monoclinic Rb2ScSbSe4 (P2/m) by r²SCAN → bulk modulus B0 40 GPa
Hf2Al2NbN5 (R-3m) by PET-OMat-S (machine-learned potential) → bulk modulus B0 241 GPa
triclinic C8H7BrO2Ru (P-1) by rVV10 (remark: without LO-TO splitting) → highest Γ-point phonon frequency 3184 cm⁻¹
PtAg2CuSn2 (Immm) by PBEsol → average volume per atom 18 Å^3/atom
Au2SnSb (P-6m2) by RPA@r2SCAN → E_f 0.0 eV/atom
monoclinic GeH3BCl5PSi (P21/m), under an applied pressure of 1 GPa by DD-PBE0 → calculated energy gap 5.2 eV
CdCuZn2Se4 (I-42m) by PBEsol → E_f -0.5 eV/atom
orthorhombic BaCr2O5 (Pmmn) by HISS → calculated direct band gap 3.916 eV, largest local spin magnetic moment μ_spin 1.654 μB